compound	space group	case	method	density of states within about 0.2 eV of the Fermi level [states/eV per atom]	mean Fermi velocity [10⁵ m/s]
gamma-MoC	P-6m2	+0.75% shear strain between [1-100] and [11-20]	PW91	0.213	5.578